Computed values

When MgZnS2 [I-42d] (+1% uniaxial strain along [110]) is calculated with DFT-r2SCAN, the strain energy is 0.462 meV per atom and the axial stress under uniaxial loading (tensile positive) is 0.699 GPa.

We ran DFT-HSE06 on AlB2-type MgB2 [P6/mmm] (uniaxially strained by +3% along [11-20], zero transverse strain) and found that its calculated electronic band gap is 0.00 eV. In experiments on unstrained MgB2 (P6/mmm), the band gap is 0 eV (a metal, no gap).

We ran PET-MAD-S 1.6 (machine-learned potential) on Al3Zn2Sn [P4/mmm] and found that its elastic stiffness coefficient c44 is 9.83 GPa, its Poisson's ratio (Voigt–Reuss–Hill average) is 0.394, its longitudinal acoustic velocity (polycrystalline average) is 4.134 km/s, its aggregate shear-wave velocity V_S is 1.728 km/s and its Debye temperature from elastic constants is 224.2 K.

When Cs2Mg2Si2O7 [P-31m] is calculated with PET-OMAD-S (machine-learned potential), the bulk modulus B_0 is 108 GPa.

We ran HSE12 on Ti2AlSi [P4/mmm] (remark: without LO-TO splitting) and found that its ω_max(Γ) is 365 cm-1.

We ran DFT-r2SCAN on BaSrRhGe [R3m] and found that its N(E) within ~0.2 eV of E_F is 1.003 states/eV per atom, its average v_F is 2.239 10⁵ m/s, its direction-averaged Drude plasma frequency is 3.340 eV, its ω_p (basal plane) is 4.040 eV, its intraband plasma frequency ω_p (E ∥ c) is 0.907 eV and its directionally averaged resistivity–mean free path product is 18.88 10⁻¹⁶ Ω m².

We ran AM05 on La3Zn2Ga [P4/mmm] and found that its N(E) within ~0.2 eV of E_F is 1.103 states/eV per atom.

When NbMoS3Se [P3m1] (uniaxial strain ε = -0.75% along [11-20]) is calculated with HSE06+D3(BJ), the cell volume per atom is 17.8 Å^3/atom.

When MoCr7 [I4/mmm] (-1% biaxial strain in the (001) plane) is calculated with SCAN+rVV10, the calculated electronic band gap is 0.00 eV.

When CsTlIn2I4 [P2/m] is calculated with DFT-r2SCAN, the relative permittivity ε_r (electronic contribution, averaged over directions) is 4.720 and the static refractive index n(0) averaged over directions is 2.173.

We ran rVV10 on SnClI [C2/m] (remark: doubtful: it relaxed to a cell whose proportions differ from the given one's by over 8%) and found that its highest Gamma-point phonon wavenumber of the calculated cell is 187.8 cm-1.

We ran DFT (LDA) on TiAs2O6ClF [P3] (remark: doubtful: it relaxed to a cell whose proportions differ from the given one's by over 8%) and found that its mixing energy relative to TiAs2O6F2 and TiAs2O6Cl2 in the P-3 structure is -0.326 meV per atom and its highest Gamma-point phonon wavenumber of the calculated cell is 884.3 cm-1.

When Ge6SiO8 [F-43m] is calculated with LAK, the onset energy of strong light absorption (abs. coeff. 10/μm) is 3.785 eV, the 589 nm reflectivity is 13.40 %, the n at 589 nm is 2.155, the k (589 nm) is 0.000, the n at 193 nm is 2.013 and the k (193 nm) is 1.076.

We ran DFT-r2SCAN on ordered CsBa0.25Sr0.75Bi [I-42m] (+0.8% isotropic strain within the (001) plane) (remark: without LO-TO splitting) and found that its ω_max(Γ) is 132 cm-1.

We ran rVV10 on In2SnF4 [I4/mmm] and found that its calculated lowest direct bandgap is 2.152 eV.

We ran DFT-PBEsol on TiGeO4 [I-4m2] (biaxially strained by -3% in the (001) plane, cell otherwise fixed) and found that its strain energy is 32.12 meV per atom and its average in-plane stress (tensile positive) is -16.64 GPa.